DFT results

brannerite-type copper(II) metavanadate (C2/m) / GGA-PBEsol (remark: not the ground state; doubtful: the gap is so narrow that the bands may be crossed or inverted) / theoretical Eg 0.1 eV
titanium orthosilicate (Pnc2), (001) biaxial strain, ε = -2% / rigid-ion Morse (force field) (remark: doubtful: it relaxed to a cell whose proportions differ from the given one's by over 8%) / atomic volume 10 Å³/atom
8H-zinc(II) sulfide (P63mc), under an applied pressure of 8 GPa / GGA-PBEsol / conduction-band effective mass 0.19 mₑ; vs measured: ZnS (phase not stated) at ambient pressure: electron mass = 0.28 m_e (300 K)
wurtzite BeS (P63mc) / GGA-PBEsol / lowest zone-centre optic mode frequency (negative when imaginary) 156.8 cm⁻¹ / orientationally averaged electronic relative permittivity εr,∞ 5.407
CdZnS2 (P3m1), uniaxially strained by -1% along [0001] / Stillinger-Weber (force field) / atomic volume 22 Å³/atom
TaHf2NbSi4 (Pmmm) / GGA-PBEsol / electronic density of states near the Fermi level (within about 0.2 eV) 0.449 states/eV per atom
KSrCO3F (P-6m2), +3% biaxial strain parallel to (11-20), zero out-of-plane strain / GGA-PBE (remark: without LO-TO splitting) / ω_max(Γ) 1394 cm⁻¹
Mn4Te3Se (R-3m), +1.5% uniaxial strain along [0001], other dimensions held / GGA-PBEsol / theoretical Eg 0.3 eV